Calculated properties

| Compound | Space group | Case | Theory | Remark | Result |
|---|---|---|---|---|---|
| Y₂ScAlO₆ | C2/m | S incorporated on the O sublattice (S_{O}) (3-fold site), substitution level 1/36 | hybrid DFT (HSE06) | - | calculated widest gap near the Fermi level 5.437 eV; calculated gap between filled and empty levels 5.437 eV |
| BaPdAuGe₂ | Cmme | K incorporated on the Ba sublattice (K_{Ba}), substitution level 1/6 | r²SCAN+SOC | doubtful: it includes the strain energy of another functional's geometry | substitution energy 1.83 eV |
| BaGeAs | - | (112̄0) surface slab, thickness of about 9 Å, with substitution of the outermost As by P | LDA+SOC | - | work function 3.30 eV |
| MoIr₆Rh | P6̄m2 | neutral B in an interstitial position (Bᵢ), 24-atom supercell | DFT (r2SCAN) | - | largest shift of a host atom 0.186 Å |
| HfTi₅C₃ | C2/m | Zr incorporated on the Hf sublattice (Zr_{Hf}), substitution level 1/4 | DFT (r2SCAN) | - | lattice constant a 9.713 Å; lattice constant b 7.073 Å; lattice constant c 7.985 Å; mean distance from the doped site to its 3 nearest neighbours 2.224 Å; change in volume per atom 0.259 % |
| ZrTi₄Ir | C2/m | (010) surface plane, d_slab = 6.7 Å | DFT (r2SCAN) | - | mean distance to the nearest neighbour 2.609 Å; distance between the film's outermost nuclei 4.740 Å; shortest distance between two atoms 2.543 Å |
| IrCo₂Ni | P4/mmm | Rh incorporated on the Co sublattice (Rh_{Co}), substitution level 1/16 | r²SCAN+rVV10 | - | density of states within about 0.4 eV of the Fermi level 0.858 states/eV per atom; spin polarisation near the Fermi level -37.10 %; net spin moment of the cell 43.18 μB; largest spin moment on one atom 2.115 μB |
| TaWNb2Si4P4 | I4mm | - | PET-MAD-S 1.6 (machine-learned potential) | - | transverse speed of sound in a polycrystal 3.558 km/s; elastic Debye temperature 478.9 K |
| Pt₆Ni₅Si | Cmmm | (010) surface plane, d_slab = 11.5 Å | DFT (LDA) | - | work function 5.41 eV |
| Sc₅Co₂As | Fmmm | - | hybrid DFT (HSE06) | - | density of states within about 0.4 eV of the Fermi level 0.740 states/eV per atom |
| Sn₅BiSb₄ | Fmmm | In incorporated on the Sn sublattice (In_{Sn}) (next to 1 Bi and 5 Sb), substitution level 1/15 | DFT (r2SCAN) | - | density of states within about 0.4 eV of the Fermi level 0.474 states/eV per atom |
| Fr₅Br₄I | Immm | - | DFT-PBEsol | - | elastic Debye temperature 89.14 K |
| Sc₅GeSe₅ | C2/m | (100) surface plane, d_slab = 11.4 Å | hybrid DFT (HSE06) | - | density of states within about 0.2 eV of the Fermi level 0.272 states/eV per atom |
| HfTi₂SiO₈ | Imm2 | - | SevenNet-0 (machine-learned potential) | without LO-TO splitting | highest zone-center phonon frequency 804 cm⁻¹ |
| CsK₂Cl₃ | Immm | (010) surface plane, d_slab = 13.1 Å | vdW-DF-C09 | doubtful: it includes the strain energy of another functional's geometry | surface energy 0.23 J/m² |
| Nb₂BAs | P6₃/mmc | - | SevenNet-0 (machine-learned potential) | - | elastic constant C44 56.52 GPa; Poisson's ratio (Hill average) 0.391; longitudinal speed of sound in a polycrystal 5.864 km/s; transverse speed of sound in a polycrystal 2.485 km/s; elastic Debye temperature 337.3 K |
| Cd₂SnSiAs₄ | I4̄ | - | PET-OMat-S (machine-learned potential) | without LO-TO splitting | highest zone-center phonon frequency 352 cm⁻¹ |
| Ag₂ClF₂ | Fddd | Te incorporated on the Cl sublattice (Te_{Cl}), substitution level 1/6 | r²SCAN+SOC | doubtful: it includes the strain energy of another functional's geometry | substitution energy 1.00 eV |
| Y₄AuAl₃ | P4/mmm | neutral interstitial Y (Yᵢ), 32-atom supercell | hybrid DFT (HSE06) | doubtful | density of states within about 0.4 eV of the Fermi level 0.507 states/eV per atom |
| VCo₃Ga₂ | P4/mmm | (110) surface plane, d_slab = 3.8 Å | DFT (r2SCAN) | doubtful | mean distance to the nearest neighbour 2.443 Å; distance between the film's outermost nuclei 2.307 Å; shortest distance between two atoms 2.375 Å |
| InPO4 | I-4 | (100) surface, 5.2 Å film | DFT (r2SCAN) | - | electron affinity 4.79 eV |
| RuRh₂Ga₃ | P3̄m1 | (101̄0) surface plane, d_slab = 11.0 Å | DFT-PBEsol | - | work function 4.58 eV |
| GeBiTe₃ | P1̄ | neutral missing Te atom (v_{Te}) (6-fold site), 30-atom supercell, referenced to the pure elements | hybrid DFT (HSE06) | doubtful: it includes the strain energy of another functional's geometry | formation energy 0.23 eV |
| Ba₂TiFeO₆ | Fm3̄m | Mo incorporated on the Ti sublattice (Mo_{Ti}), substitution level 1/4 | hybrid DFT (HSE06) | doubtful: it includes the strain energy of another functional's geometry | substitution energy -0.69 eV |